GFN1-xTB (tight binding) gives cubic gallium(III) nitride ((110)-plane biaxial strain: -2%) an energy relative to the unstrained cell of 6.693 meV/atom and a mean in-plane stress, positive in tension of -4.253 GPa. DFT (r2SCAN) predicts that K2BaSnI6 in R3 (+0.8% uniaxial strain along [11-20]) has an energy relative to the unstrained cell of 0.093 meV/atom and a uniaxial stress, positive in tension of 0.078 GPa.